Computed values

r2SCAN with spin–orbit coupling gives mobile holes (h⁺) in trigonal Cs3As5O9 (P31m) a 300 K Seebeck coefficient when doped to 1e+18 carriers per cubic centimeter of 715 μV K⁻¹, a 300 K Seebeck coefficient when doped to 1e+19 carriers per cubic centimeter of 516 μV K⁻¹, a 300 K Seebeck coefficient when doped to 1e+20 carriers per cubic centimeter of 319 μV K⁻¹ and a 300 K Seebeck coefficient when doped to 1e+21 carriers per cubic centimeter of 130 μV K⁻¹.
HSE06 with spin–orbit coupling gives mobile holes (h⁺) in tetragonal Na5CuO2S (P4/mmm) a 900 K Seebeck coefficient when doped to 1e+18 carriers per cubic centimeter of 823 μV K⁻¹, a 900 K Seebeck coefficient when doped to 1e+19 carriers per cubic centimeter of 625 μV K⁻¹, a 900 K Seebeck coefficient when doped to 1e+20 carriers per cubic centimeter of 427 μV K⁻¹ and a 900 K Seebeck coefficient when doped to 1e+21 carriers per cubic centimeter of 234 μV K⁻¹.